{"formula": "adsorbed HfBr4 on bare Cu(111)", "case": "molecular adsorption, coverage 1.14 nm⁻²", "xc": "rev-vdW-DF2", "shortest bond from adsorbate Hf to surface Cu [angstrom]": 2.45}